formula  space group  case  method  volume [Å³ per atom]
orthorhombic TaNbAsP  Pmm2  (001) plane strained biaxially by -0.75%  r2SCAN meta-GGA  16.5
monoclinic PdNi3GeSi3  Pm  -2% [010] uniaxial strain  DFT (PBE)  13.3
monoclinic In2GeSnO7  Cm  -  MACE-MPA-0 (machine-learned potential)  14.3
tetragonal ScGeSbTe4  I-4m2  (001) plane strained biaxially by -1.5%  DFT (PBE)  30.1